First-principles data

HgY3Te2 in Immm, no. 71
functional: r2SCAN+rVV10
enthalpy of formation: -1.26 eV per atom

Y2GeO5 in C2/c, (20-1) surface, against: InP
functional: HSE06, as a correction to r2SCAN
IP_HSE06: 7.63 eV
electron affinity (EA) from the HSE06 hybrid functional: 1.83 eV